compound & space group & method & remark & reciprocal of the direction-averaged inverse hole effective mass [m_0] \\
\hline
cubic Cs2NaYCl6 & #225 & GLLB-SC & doubtful & 2.433 \\